Computed values

At the hybrid DFT (HSE06) level, a vacant In site paired with Mg replacing Zn (VIn–MgZn) in InGaZnO4 in P2/m (with its cations ordered, on the In site with 6 O neighbours at a mean 2.19 Å, net spin 2 μB at charge -1 and 1 μB at charge -2) (remark: the same atoms are lower as another defect; such values missed their lab check) shows an effective phonon energy at charge -1, -1/-2 configuration coordinate of 27 meV, a Franck–Condon energy E_FC in final charge state -2, from the ground-state geometry of initial charge state -1 of 1.20 eV, a S (q = -2, from the q = -1 geometry) of 32 and an effective phonon energy at charge -2, -1/-2 configuration coordinate of 33 meV.
At the DFT (r2SCAN) level, Se replacing O (SeO) in baddeleyite (ZrO2) (on the O site with 4 Zr neighbours at a mean 2.21 Å, net spin 0 μB at charge +6 and 1 μB at charge +5, in a metastable form at charge +6) (remark: it has rearranged away from the named sites; one charge is never the lowest (negative U); an unsure charge correction; one vibration describes it poorly; such values missed their lab check) shows an effective phonon energy at charge +6, +6/+5 configuration coordinate of 22 meV, a S (q = +5, from the q = +6 geometry) of 140 and an effective phonon energy at charge +5, +6/+5 configuration coordinate of 19 meV.
At the DFT (r2SCAN) level, C on Si's site next to a vacancy of O in alpha-quartz SiO2 in P3221 (net spin 1 μB at charge +1 and 0 μB at charge 0, in a metastable form at charge 0) (remark: one charge is never the lowest (negative U); one vibration describes it poorly; such values missed their lab check) shows an effective phonon energy at charge +1, +1/0 configuration coordinate of 21 meV, a S (q = 0, from the q = +1 geometry) of 75, an effective phonon energy at charge 0, +1/0 configuration coordinate of 34 meV and a PL band width W(0 K) for electron capture by the +1 state of 0.51 eV.